Compound	Symmetry	Case	Functional	Remark	Result
Cs2Te3	Cmc21	+1.5% shear strain between [100] and [010]	HSE06@PBE	-	computed band-gap energy 1.09 eV
AgCrZrSe4	#10	-	SevenNet-l3i5 (machine-learned potential)	without LO-TO splitting	ω_max(Γ) 255 cm-1